DFT results

Task: estimate the DFT (PBEsol) result for Ti-site-substituted CaTiO3 in the perovskite structure (2 Zr per 8 f.u.) (one special quasirandom structure, stress-free geometry, space group P1, pseudocubic a ≤ b ≤ c, mechanically clamped single domain at 0 K) (remark: the same calculation in r2SCAN+rVV10 missed its lab check; functionals give different space groups; seems to include a switch that may be irreversible; the cell is polar, so this may be a frozen ferroelectric's response; r2SCAN+rVV10 overestimates undoped CaTiO3's permittivity).
Answer: permittivity between fields of ±1 MV/cm (along a) 134, polarization induced by 1 MV/cm (along a, in the stiffer sense) 8.88 μC/cm², energy density stored at 1 MV/cm (along a, in the stiffer sense) 3.28 J/cm³, polarization induced by 1 MV/cm (along a, in the softer sense) 14.66 μC/cm² and energy density stored at 1 MV/cm (along a, in the softer sense) 3.25 J/cm³

Task: estimate the scalar-relativistic Hartree-Fock result for a neutral F atom interacting with a neutral Se atom in vacuum (lowest electronic state found, relative to the separated-atom limit) (remark: not checked against measurements).
Answer: interaction energy (1 Å apart) 40.64 eV, interaction energy (1.1 Å apart) 21.84 eV, interaction energy (1.2 Å apart) 11.04 eV, interaction energy (1.3 Å apart) 4.893 eV, interaction energy (1.4 Å apart) 1.492 eV and interaction energy (1.5 Å apart) -0.285 eV